{"formula": "Ti(NH3)Br4(a) → Ti(NH3)Br3(a) + Br(a) on TiN(100)-N/Ti", "xc": "r²SCAN+rVV10//rev-vdW-DF2", "remark": "the same calculation in rev-vdW-DF2 missed its lab check", "reaction barrier measured from the adsorbed reactant [eV]": 0.73}
{"formula": "SiH3Br* → SiH2Br* + H* on the Si-terminated Mo3Si(110) surface", "xc": "optB88-vdW//rev-vdW-DF2", "remark": "the same calculation in rev-vdW-DF2 missed its lab check; it probably has a faster way to split; the top lies below the separated reactants or products", "reaction barrier measured from the adsorbed reactant [eV]": 0.16, "ETS − E(gas-phase reactant) [eV]": -1.34}
{"formula": "dissociation step *SiCl2CH3 → *CH3 + *SiCl2 on the (111) facet of Ni", "xc": "r²SCAN+rVV10//rev-vdW-DF2", "remark": "the same calculation in rev-vdW-DF2 missed its lab check", "reaction barrier measured from the adsorbed reactant [eV]": 0.83}
{"formula": "surface reaction Mo(NH3)Br2(ads) → Mo(HBr)(NH2)Br(ads) on Mo/N-terminated β-Mo2N(001)", "xc": "r²SCAN+rVV10//rev-vdW-DF2", "remark": "the same calculation in rev-vdW-DF2 missed its lab check", "reaction barrier measured from the adsorbed reactant [eV]": 1.96}
{"formula": "Al(CH3CH(CH3)O)I* decomposition to Al(CH3CH(CH3)O)* + I* on the aluminum-terminated (110) surface of Al3Ti", "xc": "optB88-vdW//rev-vdW-DF2", "remark": "the same calculation in rev-vdW-DF2 missed its lab check; the top lies below the separated reactants or products", "reaction barrier measured from the adsorbed reactant [eV]": 0.72}
{"formula": "surface step CH3C(C)OH(ads) → CH3C(C)O(ads) + H(ads) on CsCl-structured RuSi(110) with mixed Ru/Si termination", "xc": "optB88-vdW//rev-vdW-DF2", "remark": "the same calculation in rev-vdW-DF2 missed its lab check", "reaction barrier measured from the adsorbed reactant [eV]": 0.59}
{"formula": "CF3C(O)O(ads) → CF3CO(ads) + O(ads) on the Ir(111) surface", "xc": "RPBE//rev-vdW-DF2", "reaction barrier measured from the adsorbed reactant [eV]": 1.59}
{"formula": "the reaction CHNH2* → CHNH* + H* on Mo(111)", "xc": "r²SCAN+rVV10//rev-vdW-DF2", "remark": "the same calculation in rev-vdW-DF2 missed its lab check", "reaction barrier measured from the adsorbed reactant [eV]": 0.81}
{"formula": "the reaction AlH(CH3)2* → AlH(CH3)* + CH3* on Al/Ni-terminated NiAl(110) precovered with 8.5 CO per nm²", "case": "0.94 nm² cell", "xc": "r²SCAN+rVV10//rev-vdW-DF2", "remark": "the same calculation in rev-vdW-DF2 missed its lab check on clean surfaces' barriers", "reaction barrier measured from the adsorbed reactant [eV]": 0.54}
{"formula": "NH2(ads) → NH(ads) + H(ads) on Si-terminated C54-phase TiSi2(111)", "xc": "RPBE//rev-vdW-DF2", "reaction barrier measured from the adsorbed reactant [eV]": 1.21}
{"formula": "the reaction MeCpH* → (MeCp)* + H* on Pt(111)", "case": "MeCpH: 1-methylcyclopentadiene", "xc": "RPBE//rev-vdW-DF2", "reaction barrier measured from the adsorbed reactant [eV]": 0.70, "ETS − E(gas-phase reactant) [eV]": -0.01}
{"formula": "reaction W((CH3)3CN)2(N(CH3)2)2* → W(CH3C(CH2)(CH3)N)((CH3)3CN)(N(CH3)2)2* + H* on Si-terminated tetragonal WSi2(112)", "xc": "rev-vdW-DF2", "remark": "this method missed its lab check", "reaction barrier measured from the adsorbed reactant [eV]": 1.65, "ETS − E(gas-phase reactant) [eV]": -1.13}
{"formula": "the reaction RhCl(CO)2* → RhCl(CO)* + CO* on Rh(111) precovered with 11.9 H per nm²", "case": "1.01 nm² cell", "xc": "RPBE//rev-vdW-DF2", "reaction barrier measured from the adsorbed reactant [eV]": 0.24, "ETS − E(gas-phase reactant) [eV]": -0.97, "transition-state energy relative to that on the clean surface, both referenced to the gas phase [eV]": 0.69}
{"formula": "scission of chemisorbed Mo(CO) into adsorbed Mo and adsorbed CO on Si-terminated Mo5Si3(110)", "xc": "rev-vdW-DF2", "remark": "this method missed its lab check", "reaction barrier measured from the adsorbed reactant [eV]": 1.43}
{"formula": "scission of SiHCH2CHCH2* into SiCH2CHCH2* and H* on Si-terminated MnP-type RhSi(011) (cell axes ordered b < a < c)", "xc": "r²SCAN+rVV10//rev-vdW-DF2", "remark": "the same calculation in rev-vdW-DF2 missed its lab check; the saddle has no imaginary mode on a rigid slab", "reaction barrier measured from the adsorbed reactant [eV]": 0.49}
{"formula": "CNH2* → CNH* + H* on the Si-terminated TaSi2(10-12) surface", "xc": "optB88-vdW//rev-vdW-DF2", "remark": "the same calculation in rev-vdW-DF2 missed its lab check; the surface itself rearranges", "reaction barrier measured from the adsorbed reactant [eV]": 1.01}